Calculated properties

orthorhombic VWIrCu intermetallic in Pmmm by DFT-r2SCAN → mass per unit volume 14.97 g/cm3, mean nearest-neighbour distance 2.639 Å, a 3.712 Å, b lattice parameter 3.752 Å, c 3.906 Å, average distance from the Cu site to its 12 nearest neighbors 2.680 Å
cubic TiNbVW intermetallic in F4̄3m, under biaxial strain of -0.75% in the (001) plane by DFT-HSE06 → electronic DOS in a window of about ±0.2 eV centered on the Fermi energy 1.284 states/eV per atom, average band velocity magnitude at EF 4.627 10⁵ m/s, total energy per atom referenced to zero strain 1.137 meV per atom, average in-plane stress (tensile positive) -1.526 GPa
NaGeH3 in P21/m by SG4 → maximum zone-centre vibrational frequency of the computational cell 1721 cm^-1
rhombohedral ordered In₀.₅Ga₀.₅S in R3m, uniaxial strain ε = +1% along [0001] by HSE06+D3(BJ) → calculated band gap Eg 2.01 eV
RbKCd2As2 in P4mm by mTASK (remark: doubtful) → harmonic mean of the directional hole effective masses 0.568 m0
orthorhombic Rb₂MgICl₃ in Immm by DFT-PBEsol (remark: doubtful: the cell and its end members may not have kept one structure) → excess enthalpy over a mechanical mixture of I4/mmm Rb₂MgI₄ and I4/mmm Rb₂MgCl₄ 65.35 meV per atom
LaCuSi2 in R-3m by DFT-HSE06 → electronic DOS in a window of about ±0.2 eV centered on the Fermi energy 0.220 states/eV per atom, average band velocity magnitude at EF 6.231 10⁵ m/s
trigonal AcHgO₆I in P312, under biaxial strain of -1.5% in the (0001) plane by SCAN+rVV10 → calculated Eg (direct) 2.033 eV